r2SCAN gives Zr6PdSn2 in P-62m a ΔEf of -0.5 eV per atom.

r2SCAN gives Ir2MgO6 in #150 a ΔEf of -1.3 eV per atom.